DFT results

Task: estimate the r²SCAN+U result for Co2(PO4)Cl (C2/c).
Answer: average net Bader charge per Co atom 1.42 e, average net Bader charge per P atom 3.88 e, average net Bader charge per O atom -1.51 e and average net Bader charge per Cl atom -0.66 e

Task: estimate the r²SCAN+rVV10 result for C26H30N8O6S2 (P-1).
Answer: average net Bader charge per C atom 0.13 e, average net Bader charge per H atom 0.24 e, average net Bader charge per O atom -1.41 e, average net Bader charge per N atom -1.12 e and average net Bader charge per S atom 3.38 e

Q: What does r²SCAN give for Ba2PdCu3 (Fmmm)?
A: The average net Bader charge per Ba atom is 1.22 e, the average net Bader charge per Pd atom is -0.98 e and the average net Bader charge per Cu atom is -0.49 e.

Q: What does r²SCAN+U give for NaCo2As3O10 (P-1)?
A: The average net Bader charge per Na atom is 0.91 e, the average net Bader charge per Co atom is 1.48 e, the average net Bader charge per As atom is 2.83 e and the average net Bader charge per O atom is -1.23 e.

Task: estimate the r²SCAN result for Y2CoNi3 (R-3m).
Answer: average net Bader charge per Y atom 1.47 e, average net Bader charge per Co atom -0.62 e and average net Bader charge per Ni atom -0.78 e

Q: What does r²SCAN+rVV10 give for K4ScPa3Te8 (R-3m)?
A: The average net Bader charge per K atom is 0.78 e, the average net Bader charge per Sc atom is 1.68 e, the average net Bader charge per Pa atom is 1.73 e and the average net Bader charge per Te atom is -1.25 e.

Task: estimate the r²SCAN result for Zr3Ga5 (Cmcm).
Answer: average net Bader charge per Zr atom 1.34 e and average net Bader charge per Ga atom -0.80 e

Task: estimate the r²SCAN+U result for Ba2Co(BO3)2 (C2/m).
Answer: average net Bader charge per Ba atom 1.63 e, average net Bader charge per Co atom 1.38 e, average net Bader charge per B atom 2.39 e and average net Bader charge per O atom -1.57 e